Calculated properties

Q: What does PBEsol give for In₂BaS₂Se₂ [No. 66]?
A: The electron effective mass is 0.25 electron masses.

Task: estimate the TASK result for Al₂AsSb [No. 25].
Answer: electron effective mass 0.30 electron masses

Q: What does r2SCAN+SOC give for InAgSTe [No. 9]?
A: The electron effective mass is 0.09 electron masses.

Task: estimate the r2SCAN-L result for ZnAlAsSe [R3m].
Answer: electron effective mass 0.14 electron masses